formula; space group; method; remark; highest phonon wavenumber at q = 0 (without LO–TO splitting) [1/cm]
Sc₄NiPt₂Pd; R-3m; MACE-MPA-0 (machine-learned potential); without LO-TO splitting; 219
ReRuFeAl; F-43m; MACE-MPA-0 (machine-learned potential); without LO-TO splitting; 301
YPdCd; P-62m; PET-MAD-S 1.6 (machine-learned potential); without LO-TO splitting; 170
Li₂CdPbO₄; P2/m; MACE-MPA-0 (machine-learned potential); without LO-TO splitting; 498